Computed values

Crystal & Space group & Functional & Cohesive energy [eV per atom] \\
\hline
HgPt & P4/mmm, No. 123 & DFT (r2SCAN) & 3.08 \\